DFT results

wurtzite aluminium nitride (P63mc, hexagonal), Ca-Hf pair (Ca_Al–Hf_Al), most favourable atomic arrangement for each defect charge
functional: DD-r2SCAN
remark: not checked against measurements
algebraically smallest eigenvalue of Pij, the elastic dipole tensor, in the 0 charge state (positive if the crystal expands): 20.0 eV
middle principal value of the elastic dipole tensor Pij at q = 0 (positive = expands the crystal): 31.9 eV
largest principal value of the elastic dipole tensor in charge state 0 (positive for lattice expansion): 31.9 eV

dimerized silicon (100)-(2×1) with one Si–H bond per dimer atom, reaction Si-H* + Ge2H6 → Si-GeH3* + GeH4 (ligand exchange on a hydrogen-ended surface; GeH3 = germyl), simulation box cross-sectional area: 1.18 nm2
functional: RPBE//r2SCAN+rVV10
remark: not checked against measurements
adsorption energy prior to reaction (negative values indicate binding): 0.38 eV
reaction energy from separated reactants to separated products: 1.32 eV
net energy change from isolated reactants to isolated products at the most favorable site examined: 0.03 eV
relative energy of the adsorbed product state before desorption (separated reactants = 0): 1.46 eV
energy required to desorb the gaseous product: -0.14 eV